Simulation summary

With r2SCAN meta-GGA, we obtain for CeCdAs₂O₈ (I4̄m2) an atomic volume of 13.4 Å^3/atom.
With r2SCAN meta-GGA, we obtain for titanium nickel silicide (Ti₂Ni₃Si) (P6₃/mmc) an atomic volume of 12.4 Å^3/atom.
Calculations on intermetallic Sr₃YSn₁₂ (P4/mmm) with r2SCAN meta-GGA yield an atomic volume of 27.8 Å^3/atom.
Calculations on W5Mo7 (C2/m) with r2SCAN meta-GGA yield an atomic volume of 15.8 Å^3/atom.
With r2SCAN+U+rVV10, we obtain for VCl₂F (C2/m) an atomic volume of 19.4 Å^3/atom.
Calculations on YTaFe4 (F-43m) with r2SCAN meta-GGA yield an atomic volume of 15.0 Å^3/atom.
With r2SCAN meta-GGA, we obtain for intermetallic Ca₄CoSn₈ (Pmm2) an atomic volume of 26.1 Å^3/atom.
With r2SCAN meta-GGA, we obtain for CeYZn2As2O2 (P4mm) an atomic volume of 17.8 Å^3/atom.
With r2SCAN+rVV10, we obtain for rubidium silver vanadium sulfide (RbAg₂VS₄) (Ama2) an atomic volume of 25.4 Å^3/atom.
Calculations on Rb3In3SnO8 (R-3m) with r2SCAN meta-GGA yield an atomic volume of 16.3 Å^3/atom.
Calculations on lithium lanthanum germanide (LiLaGe) (P6̄2m) with r2SCAN meta-GGA yield an atomic volume of 23.9 Å^3/atom.
With r2SCAN meta-GGA, we obtain for MoTaCN (Imm2) an atomic volume of 10.6 Å^3/atom.
With r2SCAN meta-GGA, we obtain for ScPd4In (C2/m) an atomic volume of 16.4 Å^3/atom.
With r2SCAN meta-GGA, we obtain for intermetallic Co₅Ir (C2/m) an atomic volume of 11.6 Å^3/atom.
Calculations on CaPd2Zn9 (I41/amd) with r2SCAN meta-GGA yield an atomic volume of 15.8 Å^3/atom.
Calculations on intermetallic NdCdGa (P6̄2m) with r2SCAN meta-GGA yield an atomic volume of 23.6 Å^3/atom.